First-principles data

compound; symmetry; case; theory; remark; result
Ba2 F1 La1 O3; P4/nmm; -; r²SCAN+D3(BJ)-ATM; -; electron effective mass m* 0.76 m_0
In4AlN5; R3m; -4.5% uniaxial strain along [1-100]; DFT-HSE06; -; "computed direct gap Eg,dir 0.848 eV; total energy per atom referenced to zero strain 15.67 meV per atom; uniaxial stress (+ tensile, − compressive) -7.303 GPa"
BaSrLa4Cd2O10; I422; -; DFT-HSE06; -; computed electronic band gap 4.35 eV
SbS2; C2/m; -; r²SCAN+D3(BJ); -; mean shortest distance from S to any other atom 2.267 angstrom
Ca2Au2PAs; P3m1; at 4 GPa; DFT-HSE06; -; computed electronic band gap 0.00 eV
Al2STe2; Imm2; -; DFT-r2SCAN; -; "average electronic part of the relative permittivity 5.916; long-wavelength refractive index n∞ averaged over polarisation directions 2.432"
CaCdAl8O14; C2; -0.75% uniaxial strain along [010]; DFT-r2SCAN; -; mean atomic volume 12.2 Å³/atom
strontium yttrium sulfide (Sr₂YS₃); P3̄m1; -; DFT-PBEsol; -; bulk modulus 68 GPa
Cu1 Ge3 Ni1 O8; Cm; -2.25% (100) biaxial strain; DFT-PBEsol; doubtful: two programs disagree under PBEsol; net magnetization 0.23 μB/atom
Li1 Na1 O4 S1; I4̄; -; DFT-PBEsol; -; "elastic stiffness constant C33 46.01 GPa; elastic stiffness constant C44 14.47 GPa; Poisson's ratio (Hill) 0.342; polycrystalline longitudinal elastic wave velocity vl 5.012 km/s; transverse wave speed cT in a polycrystalline solid 2.456 km/s; ΘD (elastic) 343.7 K"
titanium bismuth sulfide (TiBiS₂); P6̄m2; -; DFT-HSE06; -; "average DOS within approximately ±0.2 eV of the Fermi level 0.152 states/eV per atom; spin polarization near EF 16.17 %; highest spin moment of any atom 0.731 Bohr magnetons"
intermetallic In₆BiPt₃; Cm; -; DFT-PBEsol; -; mean atomic volume 23.5 Å³/atom
intermetallic Ir₂CuZn; P4mm; uniaxially strained by -1.5% along [100]; vdW-DF2; -; "average DOS within approximately ±0.2 eV of the Fermi level 0.842 states/eV per atom; average Fermi velocity 3.230 10⁵ m/s; total energy per atom referenced to zero strain 1.986 meV per atom; uniaxial stress (+ tensile, − compressive) -2.995 GPa"
titanium platinum gallium antimonide (Ti₂Pt₂GaSb); I4̄2d; -; DFT-PBEsol; -; bulk modulus 153 GPa
MoPAs; Cmc21; -; DFT-r2SCAN; -; maximum distance from P to its first-shell neighbors 2.493 angstrom
AlTe; Fm-3m; -0.75% uniaxial strain along [001]; DFT-PBEsol; without LO-TO splitting; maximum zone-center phonon frequency (no LO-TO splitting) 168 cm^-1
intermetallic YHfZn₄; P4/mmm; lattice fixed to that of YHfCu₄; DFT-PBEsol; -; bulk resistivity × MFP, c direction 8.477 10⁻¹⁶ Ω m²
NaSbSSe; R3m; -; DFT-r2SCAN; -; ΔEf -0.71 eV atom⁻¹
intermetallic ScZnGaAl; Pmmm; -; DFT-PBEsol; -; mean atomic volume 16.3 Å³/atom
TaNi3; Pm-3m; -; SevenNet-l3i5 (machine-learned potential); -; ΔEf -0.29 eV atom⁻¹
B20 CrGe; P213; -; DFT-r2SCAN; "doubtful; without LO-TO splitting"; maximum zone-center phonon frequency (no LO-TO splitting) 306 cm^-1
zinc tin nitride (ZnSnN₂); R3̄m; -; PET-OMAD-S+D3(BJ) (machine-learned potential); -; mean atomic volume 10.9 Å³/atom
SbSeCl; Cmc21; -; BEEF-vdW; -; mean atomic volume 31.1 Å³/atom
intermetallic HgCu₄; I4/m; +2% strain along the [110] axis, no transverse cell relaxation; PET-OMat-S (machine-learned potential); -; min. optical phonon freq. at Γ (imag. as negative) 91.75 cm^-1